First-principles data

CaGe2O5 (#2), Ag on the Ge site (AgGe) (site 3 of 3), 1-in-8 replacement | LDA | theoretical energy of the lowest unoccupied state relative to the highest occupied state: 0.069 eV
CsAg3Se2 (#12), neutral Ag monovacancy (VAg) (next to 7 Ag and 3 Se), supercell of 36 atoms | LDA | theoretical energy of the lowest unoccupied state relative to the highest occupied state: 0.000 eV
orthorhombic CaTiO3 (#62), Co on the Ca site (CoCa), 1-in-8 replacement | CAM-B3LYP | theoretical energy of the lowest unoccupied state relative to the highest occupied state: 6.569 eV | total spin magnetic moment of the cell: 3 μ_B | maximum site-projected spin moment: 2.490 μ_B
InAl4P4Sb (#160), neutral P monovacancy (VP) (site 4 of 4), supercell of 40 atoms | HSE06 | theoretical energy of the lowest unoccupied state relative to the highest occupied state: 0.000 eV
stannite Cu2HgSiTe4 (#121), Pt on the Hg site (PtHg), 1-in-4 replacement | r2SCAN+rVV10 | theoretical energy of the lowest unoccupied state relative to the highest occupied state: 0.000 eV
BeAg2SnS4 (#82), vanadium on the Sn site, 1-in-4 replacement | HSE06 | theoretical energy of the lowest unoccupied state relative to the highest occupied state: 1.318 eV | total spin magnetic moment of the cell: 1 μ_B | maximum site-projected spin moment: 1.147 μ_B
SnGe8Si3 (#6), neutral Ge monovacancy (VGe) (site 5 of 8), supercell of 24 atoms | HSE06 (remark: doubtful: a label or description may not fit the structure that was computed) | theoretical energy of the lowest unoccupied state relative to the highest occupied state: 0.000 eV
Mo2S2SeTe (#160), P on the S site (PS) (site 2 of 2), with 12.5% phosphorus | mTASK | theoretical energy of the lowest unoccupied state relative to the highest occupied state: 0.000 eV
InAl5P6 (C222), neutral Al vacancy (site 2 of 3), 24-atom cell | PBEsol | theoretical energy of the lowest unoccupied state relative to the highest occupied state: 0.000 eV
stannite Cu2CdSnS4 | PBE0 | theoretical energy of the lowest unoccupied state relative to the highest occupied state: 1.697 eV
Zn2SnSiO6 (#5), Bi on the Sn site (BiSn), 1-in-4 replacement | SCAN0 | theoretical energy of the lowest unoccupied state relative to the highest occupied state: 2.287 eV | total spin magnetic moment of the cell: 1 μ_B | maximum site-projected spin moment: 0.248 μ_B
InGa3PAs3 (#160), Cd on the In site (CdIn), 1-in-4 replacement | PBEsol (remark: doubtful: the moment doesn't fit the electron count, so bands are partly filled on this k-mesh) | theoretical energy of the lowest unoccupied state relative to the highest occupied state: 0.000 eV
ε-FeSi (P213), Cd substituting for Fe, 1 in 32 | PBEsol | theoretical energy of the lowest unoccupied state relative to the highest occupied state: 0.017 eV
MnB2GeO6 (#148), Si on the B site (SiB), 1-in-8 replacement | B3LYP | theoretical energy of the lowest unoccupied state relative to the highest occupied state: 1.848 eV | total spin magnetic moment of the cell: 19 μ_B | maximum site-projected spin moment: 4.396 μ_B
Cd2Hg3ZnS6 (P3m1), As substituting for S (site 5 of 6), 1 in 24 | PBE0 | theoretical energy of the lowest unoccupied state relative to the highest occupied state: 0.000 eV
Ge (P43212), Pd substituting for Ge (site 1 of 2), 1 in 48 | r²SCAN | theoretical energy of the lowest unoccupied state relative to the highest occupied state: 0.000 eV
Lu2AlNbO7 (#8), neutral Lu monovacancy (VLu), supercell of 33 atoms | DSH | theoretical energy of the lowest unoccupied state relative to the highest occupied state: 4.746 eV | total spin magnetic moment of the cell: 3 μ_B | maximum site-projected spin moment: 0.829 μ_B
MgFe2O4 (P2/m), Mn substituting for Fe, 1 in 8 | PBEsol | theoretical energy of the lowest unoccupied state relative to the highest occupied state: 0.109 eV
In2PAs (#160), Si on the P site (SiP) (site 1 of 4), 1-in-12 replacement | LDA | theoretical energy of the lowest unoccupied state relative to the highest occupied state: 0.000 eV
IrAs3 (#204), Co on the Ir site (CoIr), 1-in-8 replacement | TASK | theoretical energy of the lowest unoccupied state relative to the highest occupied state: 0.142 eV
tetragonal SrTiO3 (#140), F on the O site (FO) (6-fold site), with 16.7% fluorine | HSE06 | theoretical energy of the lowest unoccupied state relative to the highest occupied state: 0.000 eV
ZnMoN2 (#186), neutral Mo monovacancy (VMo), supercell of 32 atoms | r²SCAN | theoretical energy of the lowest unoccupied state relative to the highest occupied state: 0.000 eV
Ru8Al15Sb (C2) | GAM | theoretical energy of the lowest unoccupied state relative to the highest occupied state: 0.000 eV
Zn4Se3Te (#38), Bi on the Te site (BiTe), 1-in-4 replacement | HSE06 | theoretical energy of the lowest unoccupied state relative to the highest occupied state: 0.000 eV